{"formula": "Lu₄Zr₃O₁₂", "sg": "P1", "case": "electron carriers", "xc": "HSE06 with spin–orbit coupling", "(S²σ/τ)_max at room temperature [×10¹⁰ W/(m K² s)]": 8.2, "(S²σ/τ)_max at T = 600 K [×10¹⁰ W/(m K² s)]": 10, "(S²σ/τ)_max at T = 900 K [×10¹⁰ W/(m K² s)]": 11}
{"formula": "HgSnS", "sg": "P3m1", "case": "free holes", "xc": "HSE06 with spin–orbit coupling", "(S²σ/τ)_max at room temperature [×10¹⁰ W/(m K² s)]": 14, "(S²σ/τ)_max at T = 600 K [×10¹⁰ W/(m K² s)]": 30, "(S²σ/τ)_max at T = 900 K [×10¹⁰ W/(m K² s)]": 49}
{"formula": "AgCuIn₂Te₄", "sg": "I-4", "case": "electron carriers", "xc": "HSE06 with spin–orbit coupling", "(S²σ/τ)_max at room temperature [×10¹⁰ W/(m K² s)]": 2.4, "(S²σ/τ)_max at T = 600 K [×10¹⁰ W/(m K² s)]": 8.7, "(S²σ/τ)_max at T = 900 K [×10¹⁰ W/(m K² s)]": 19}
{"formula": "AgZn₂InS₄", "sg": "I-42m", "case": "free holes", "xc": "r²SCAN with spin–orbit coupling", "peak thermoelectric power factor per relaxation time at room temperature for a thermopower magnitude of 100 μV/K or more [×10¹⁰ W/(m K² s)]": 17}
{"formula": "γ-C2S", "case": "free holes", "xc": "HSE06 with spin–orbit coupling", "(S²σ/τ)_max at room temperature [×10¹⁰ W/(m K² s)]": 10, "(S²σ/τ)_max at T = 600 K [×10¹⁰ W/(m K² s)]": 15, "(S²σ/τ)_max at T = 900 K [×10¹⁰ W/(m K² s)]": 17}
{"formula": "aluminium niobate (AlNbO₄)", "sg": "P2/c", "case": "free holes", "xc": "r²SCAN with spin–orbit coupling", "(S²σ/τ)_max at room temperature [×10¹⁰ W/(m K² s)]": 22, "(S²σ/τ)_max at T = 600 K [×10¹⁰ W/(m K² s)]": 45, "(S²σ/τ)_max at T = 900 K [×10¹⁰ W/(m K² s)]": 53}
{"formula": "barium gallate (BaGa₂O₄)", "sg": "Ama2", "case": "free holes", "xc": "HSE06 with spin–orbit coupling", "(S²σ/τ)_max at room temperature [×10¹⁰ W/(m K² s)]": 15, "(S²σ/τ)_max at T = 600 K [×10¹⁰ W/(m K² s)]": 20, "(S²σ/τ)_max at T = 900 K [×10¹⁰ W/(m K² s)]": 21}
{"formula": "V3Zn2N", "sg": "P4132", "case": "electrons", "xc": "r²SCAN with spin–orbit coupling", "remark": "The undoped crystal's own electrons and holes change the coefficient by 10 μV/K or more up to 10²¹ per cm³ at 300 K, up to 10²¹ at 600 K and up to 10²¹ at 900 K, and the second set's often at heavier doping and lower temperature too. Those values, of which some even have their sign reversed, hang on the overlap, and on giving electrons and holes the same relaxation time. r2SCAN can close a real gap. HSE06 gives these bands no gap", "(S²σ/τ)_max at room temperature [×10¹⁰ W/(m K² s)]": 8.6, "(S²σ/τ)_max at T = 600 K [×10¹⁰ W/(m K² s)]": 6.6, "(S²σ/τ)_max at T = 900 K [×10¹⁰ W/(m K² s)]": 0.97}
{"formula": "rhombohedral samarium oxide fluoride", "case": "electron carriers", "xc": "r²SCAN with spin–orbit coupling", "(S²σ/τ)_max at room temperature [×10¹⁰ W/(m K² s)]": 18, "(S²σ/τ)_max at T = 600 K [×10¹⁰ W/(m K² s)]": 33, "(S²σ/τ)_max at T = 900 K [×10¹⁰ W/(m K² s)]": 45}
{"formula": "strontium pyrotantalate (Sr₂Ta₂O₇)", "sg": "Fd-3m", "case": "electron carriers", "xc": "r²SCAN with spin–orbit coupling", "(S²σ/τ)_max at room temperature [×10¹⁰ W/(m K² s)]": 8.6, "(S²σ/τ)_max at T = 600 K [×10¹⁰ W/(m K² s)]": 18, "(S²σ/τ)_max at T = 900 K [×10¹⁰ W/(m K² s)]": 20}
{"formula": "Rb₂Hg₂PdCl₈", "sg": "C2/m", "case": "free holes", "xc": "HSE06 with spin–orbit coupling", "(S²σ/τ)_max at room temperature [×10¹⁰ W/(m K² s)]": 5.9, "(S²σ/τ)_max at T = 600 K [×10¹⁰ W/(m K² s)]": 4.5, "(S²σ/τ)_max at T = 900 K [×10¹⁰ W/(m K² s)]": 3.6}
{"formula": "Mg₃Cu₂Zn₂P₄", "sg": "P-3m1", "case": "free holes", "xc": "HSE06 with spin–orbit coupling", "(S²σ/τ)_max at room temperature [×10¹⁰ W/(m K² s)]": 8.5, "(S²σ/τ)_max at T = 600 K [×10¹⁰ W/(m K² s)]": 17, "(S²σ/τ)_max at T = 900 K [×10¹⁰ W/(m K² s)]": 22}